Calculated properties

r²SCAN + T-matrix and Boltzmann transport run on GaP (gallium phosphide), Ge(Ga) center, charge +1, no free-carrier scattering (remark: this method missed its lab check on dopants that give free carriers; the defect's scattering is probably a little low) finished: 300 K lattice thermal conductivity at a defect density of 1E17 cm-3 = 104 W/(m K), lattice component of the thermal conductivity at 300 K with 1 × 10¹⁸ defects per cm³ = 104 W/(m K), lattice thermal conductivity (LTC) with 1 × 10^19 defects/cm^3 at T = 300 K = 103 W/(m K), phononic thermal conductivity at 300 K with 1 × 10²⁰ defects per cubic centimeter = 96.0 W/(m K), lattice thermal conductivity at 300 K for a defect concentration of 1 × 10²¹ cm⁻³ = 66.1 W/(m K)
PBE0-D3(BJ) run on gas-phase reaction GaF2Cl → GaF2 + Cl finished: Ga-Cl bond distance to the departing ligand in the reactant complex = 2.085 angstrom, total Wiberg-Mayer bond order to the leaving ligand = 1.05, relaxed stretching force constant of the bond being broken = 290 N/m, net charge on the dissociating ligand in the undissociated reactant from Bader analysis = -0.52 e, electronic dissociation energy to frozen fragments = 403 kJ mol⁻¹
GGA-PBEsol run on C54 titanium disilicide (Fddd, orthorhombic), Mn(Ti)–V(Ti), in the lowest form on its migration path (remark: a rival form or path lies close; not checked against measurements) finished: lowest eigenvalue of the elastic dipole tensor (positive for lattice expansion) = -14.7 eV, intermediate principal elastic dipole component (sign convention: positive = expansive) = -12.4 eV, largest eigenvalue of the defect force-dipole tensor (positive when the defect expands the lattice) = -8.6 eV
scalar-relativistic r²SCAN run on isolated neutral Be–In atom pair, lowest electronic state found, positive if the In end is positive finished: electric dipole moment μ(r = 1.5 Å) = 0.45 D, electric dipole moment μ(r = 1.6 Å) = 0.33 D, electric dipole moment μ(r = 1.8 Å) = 0.18 D, electric dipole moment μ(r = 2 Å) = -0.11 D, electric dipole moment μ(r = 2.2 Å) = -0.02 D, electric dipole moment μ(r = 2.4 Å) = 0.13 D